First-principles data

Compound	Space group	Functional	Result
Eu2VF8	P-1	r²SCAN+U	magnetic moment on the europium atom 6.32 Bohr magnetons; magnetic moment on the vanadium atom 1.51 Bohr magnetons
TaW2Mo5	I4/mmm	r2SCAN	average partial charge on tantalum by Bader partitioning 0.72 e; average partial charge on tungsten by Bader partitioning -0.18 e; average partial charge on molybdenum by Bader partitioning -0.07 e
PdPt2B2	Cc	r2SCAN	computed VBM–CBM gap 0.00 eV
Hf2W2C3	C2/m	r2SCAN	stiffness coefficient c11 333 GPa; stiffness coefficient c12 129 GPa; stiffness coefficient c13 239 GPa; stiffness coefficient c22 442 GPa; stiffness coefficient c23 122 GPa; stiffness coefficient c33 487 GPa